Calculated properties

r²SCAN gives InFeRh2 (space group No. 225) a crystal density of 10.46 g/cc, a cohesive energy per atom of 4.84 eV atom⁻¹ and a N(EF) of 1.016 per eV per atom. r²SCAN gives Ta6Ba3Si4O26 (space group No. 189) a crystal density of 6.15 g/cc, a decomposition energy ΔEd (compound minus competing phases) of -29 meV per atom and a cohesive energy per atom of 6.98 eV atom⁻¹. r²SCAN+rVV10 gives TcLi3O5 (space group No. 12) a crystal density of 3.37 g/cc, a decomposition energy ΔEd (compound minus competing phases) of 34 meV per atom and a cohesive energy per atom of 4.77 eV atom⁻¹. r²SCAN gives AlPtU (space group No. 189) a crystal density of 12.80 g/cc, a decomposition energy ΔEd (compound minus competing phases) of -87 meV per atom, a cohesive energy per atom of 5.79 eV atom⁻¹ and a N(EF) of 0.57 per eV per atom. r²SCAN gives CaB2O4-I a crystal density of 2.71 g/cc, a decomposition energy ΔEd (compound minus competing phases) of 22 meV per atom and a cohesive energy per atom of 6.60 eV atom⁻¹. Experimentally, CaB2O4 (Pbcn) has a density of 2.7 g/cm³ (orthorhombic). r²SCAN gives BiY3O4Br4 (space group No. 25) a crystal density of 5.59 g/cc, a decomposition energy ΔEd (compound minus competing phases) of -5 meV per atom and a cohesive energy per atom of 5.34 eV atom⁻¹. r²SCAN+rVV10 predicts that SnHfO4 (space group No. 31) has a crystal density of 8.16 g/cc, a decomposition energy ΔEd (compound minus competing phases) of 29 meV per atom and a cohesive energy per atom of 6.47 eV atom⁻¹. r²SCAN gives RhTmS3 (space group No. 148) a crystal density of 6.12 g/cc and a decomposition energy ΔEd (compound minus competing phases) of 146 meV per atom. r²SCAN gives RbGaH2P2O6 (space group No. 164) a crystal density of 3.03 g/cc, a decomposition energy ΔEd (compound minus competing phases) of 63 meV per atom and a cohesive energy per atom of 4.55 eV atom⁻¹. r²SCAN+rVV10 gives BiAs (space group No. 160) a crystal density of 8.47 g/cc, a decomposition energy ΔEd (compound minus competing phases) of -50 meV per atom, a cohesive energy per atom of 2.84 eV atom⁻¹ and a N(EF) of 0.02 per eV per atom. GGA-PBE predicts that PtBa (space group No. 63) has a crystal density of 9.17 g/cc, a cohesive energy per atom of 4.46 eV atom⁻¹ and a N(EF) of 0.13 per eV per atom. r²SCAN+rVV10 gives antifluorite PdK2Cl6 a crystal density of 2.97 g/cc and a cohesive energy per atom of 3.04 eV atom⁻¹. r²SCAN+D4 gives Sc2CBr2 (space group No. 166) a crystal density of 4.34 g/cc. r²SCAN predicts that Ga3Pd2Ac (space group No. 191) has a crystal density of 9.37 g/cc, a decomposition energy ΔEd (compound minus competing phases) of 37 meV per atom, a cohesive energy per atom of 4.12 eV atom⁻¹ and a N(EF) of 0.39 per eV per atom. r²SCAN predicts that Ga4IrRhEr2 (space group No. 38) has a crystal density of 10.63 g/cc and a N(EF) of 0.58 per eV per atom. r²SCAN gives BaPoO3 (space group No. 11) a crystal density of 6.80 g/cc, a decomposition energy ΔEd (compound minus competing phases) of 24 meV per atom and a cohesive energy per atom of 4.47 eV atom⁻¹. r²SCAN gives NaSr3TaO6 (space group R-3c) a crystal density of 5.83 g/cc, a decomposition energy ΔEd (compound minus competing phases) of -42 meV per atom and a cohesive energy per atom of 5.91 eV atom⁻¹. r²SCAN gives Ru4Sc5Ba (space group No. 129) a crystal density of 5.43 g/cc, a cohesive energy per atom of 5.20 eV atom⁻¹ and a N(EF) of 0.76 per eV per atom. r²SCAN+rVV10 gives ScLiCs2Br6 (space group No. 164) a crystal density of 4.18 g/cc, a decomposition energy ΔEd (compound minus competing phases) of -20 meV per atom and a cohesive energy per atom of 3.66 eV atom⁻¹. r²SCAN gives Ru2Os10B15 (space group Cmcm) a crystal density of 14.16 g/cc, a decomposition energy ΔEd (compound minus competing phases) of -1 meV per atom, a cohesive energy per atom of 7.20 eV atom⁻¹ and a N(EF) of 0.19 per eV per atom. r²SCAN gives CaLi2SiSe4 (space group No. 121) a crystal density of 3.66 g/cc, a decomposition energy ΔEd (compound minus competing phases) of 17 meV per atom and a cohesive energy per atom of 3.83 eV atom⁻¹. r²SCAN+rVV10 gives TlICl (space group No. 139) a crystal density of 5.69 g/cc and a cohesive energy per atom of 2.50 eV atom⁻¹. r²SCAN predicts that Tm2(CN2)3 (space group C2/m) has a crystal density of 5.70 g/cc. r²SCAN+rVV10 predicts that ZnWO4 (space group P2/c) has a crystal density of 8.00 g/cc, a decomposition energy ΔEd (compound minus competing phases) of -74 meV per atom and a cohesive energy per atom of 5.76 eV atom⁻¹. As measured, it has a density of 7.87 g/cm³.